PBE+D3 run on SrI2 (100) surface (space group Pnma, No. 62), slab thickness = 6.3 Å finished: VBM depth below vacuum = 6.4 eV
AM05 run on Ge3Si3N8 (space group R3), neutral Si vacancy, 28-atom cell finished: total spin moment per cell = 3.999 Bohr magnetons, maximum atom-resolved spin moment = 0.490 Bohr magnetons
PBEsol run on TiNiSi4 (space group R-3m) finished: lattice constant a = 3.642 Å, length of lattice vector c = 22.65 Å
LDA run on Ni2GeSi (100) surface (space group P2_1, No. 4), slab thickness = 4.5 Å finished: WF = 4.8 eV
PBEsol run on TaWMo (110) surface (space group I4mm, No. 107), slab thickness = 11.2 Å finished: electronic density of states near the Fermi level (within about 0.2 eV) = 0.714 states/eV per atom
HSE06 run on HgZnSe2 (space group P3m1, No. 156), substitutional bismuth impurity at the selenium site (next to 3 Hg and 1 Zn), substitution level 1/16 finished: calculated energy gap between occupied and unoccupied states = 0.000 eV
PBE run on Al2PAs (110) surface (space group Pmn2_1, No. 31), slab thickness = 6.8 Å finished: electron affinity (EA) = 3.6 eV
PBE run on scheelite-type LuVO4 (001) surface, slab thickness = 11.0 Å (remark: doubtful: it includes the strain energy of another functional's geometry) finished: surface energy γ = 0.6 J/m²
r²SCAN+D3(BJ) run on In3Ga3Se2Te4 (space group Cm), As substituting for Te (site 2 of 4), 1 in 12 finished: calculated maximum gap around the Fermi energy = 0.654 eV, calculated energy gap between occupied and unoccupied states = 0.000 eV
r²SCAN+D3(BJ) run on Sn2S3Se (space group C2/m, No. 12) finished: avg. interlayer spacing = 6.067 Å
PBE run on In2AsSb (space group P-4m2, No. 115), substitutional aluminum impurity at the indium site, substitution level 1/16 finished: lattice constant a = 4.511 Å, length of lattice vector c = 6.412 Å, ⟨d⟩ from the doped site to its 4 NNs = 2.624 Å, per-atom volume change ΔV/V0 = -1.281 %
PBE run on 4H-Ag (10-10) surface (space group P6_3/mmc, No. 194), slab thickness = 5.1 Å finished: nearest-neighbor distance averaged over all atoms = 2.865 Å, slab thickness between the outermost nuclei = 3.534 Å, separation of the closest pair of atoms = 2.856 Å
PW91 run on Al2AsSb (space group F-43m, No. 216), substitutional silicon impurity at the arsenic site, Si doping level: 25% finished: calculated maximum gap around the Fermi energy = 0.546 eV, calculated energy gap between occupied and unoccupied states = 0.000 eV
PBE run on Ni2PI (space group Cm), (010) surface, 5.6 Å film finished: surface energy γ = 0.6 J/m²
PBEsol run on Zn2HfSnO6 (space group R3, No. 146), substitutional gold impurity at the zinc site (site 2 of 2), Au doping level: 12.5% (remark: doubtful) finished: total spin moment per cell = 1 Bohr magnetons, maximum atom-resolved spin moment = 0.460 Bohr magnetons
r2SCAN run on C54 TiGe2 (010) surface, slab thickness = 10.8 Å finished: electronic density of states near the Fermi level (within about 0.2 eV) = 0.466 states/eV per atom
LDA run on BiInH6 (space group P4/mmm), neutral H vacancy (next to 2 In), 32-atom cell finished: electronic density of states near the Fermi level (within about 0.4 eV) = 0.113 states/eV per atom
MACE-MPA-0 (machine-learned potential) run on wurtzite ZnTe (space group P6_3mc, No. 186), neutral tellurium vacancy defect, in the zinc-rich limit, using a cell of 36 atoms finished: formation energy E_f = 2.0 eV
LDA run on Co2GeSi (001) surface (space group P2_1, No. 4), slab thickness = 17.8 Å finished: surface energy γ = 2.4 J/m²
PBEsol run on ZrWTe8 (space group P422, No. 89) finished: electronic density of states near the Fermi level (within about 0.2 eV) = 0.278 states/eV per atom
PBEsol run on CuMgS2 (100) surface (space group C2/m, No. 12), slab thickness = 6.7 Å finished: nearest-neighbor distance averaged over all atoms = 2.354 Å, slab thickness between the outermost nuclei = 5.280 Å, separation of the closest pair of atoms = 2.296 Å
PET-MAD-S 1.6 (machine-learned potential) run on Cd3HgSeTe3 (space group R3m) (remark: without LO-TO splitting) finished: highest optical phonon frequency at Γ = 168 cm⁻¹
PBEsol run on Li2CdZnP2 (space group R3m), (11-20) surface, 4.2 Å film finished: VBM depth below vacuum = 4.2 eV
PBEsol run on Bi5SbTe8Se, two-dimensional structure finished: enthalpy of mixing from the two-dimensional end members Bi5SbTe9 and Bi5SbSe9 of the same structure type = 5.295 meV/atom
PBE run on Bi2O2Se (101) surface (space group I4/mmm, No. 139), slab thickness = 3.7 Å finished: VBM depth below vacuum = 4.8 eV; vs experimental value: Bi2O2Se (I4/mmm): ionisation energy 5.1 eV (n-type, valence band level)
PBEsol run on RuAsP (space group Pmn21) finished: lattice constant a = 2.913 Å, b = 6.031 Å, length of lattice vector c = 5.270 Å, ρ = 7.425 g/cc, nearest-neighbor distance averaged over all atoms = 2.335 Å, separation of the closest pair of atoms = 2.315 Å; vs experimental value: RuAsP (loellingite, Pnnm): density 7.41 g/cm³ (298 K)
PBE run on YGa2 (11-20) surface (space group P6/mmm, No. 191), slab thickness = 8.5 Å finished: surface energy γ = 1.2 J/m²
LDA run on VMoN2 (10-10) surface (space group P-3m1, No. 164), slab thickness = 9.7 Å (remark: doubtful: it includes the strain energy of another functional's geometry) finished: surface energy γ = 2.5 J/m²
r²SCAN+rVV10 run on NbW3S8 (space group Cm, No. 8) (remark: doubtful) finished: electronic density of states near the Fermi level (within about 0.4 eV) = 0.224 states/eV per atom
r2SCAN run on Nb2WCN2 (11-20) surface (space group P3m1, No. 156), slab thickness = 7.4 Å (remark: doubtful: it includes the strain energy of another functional's geometry) finished: surface energy γ = 3.3 J/m²
PET-MAD-S 1.6 (machine-learned potential) run on CaZnF4 (space group I41/a), (001) surface, 11.0 Å film finished: surface energy γ = 0.6 J/m²
r²SCAN+D3(BJ)-ATM+SOC run on ZrTa (010) surface (space group Cmmm, No. 65), slab thickness = 11.9 Å finished: calculated VBM–CBM gap = 0.0 eV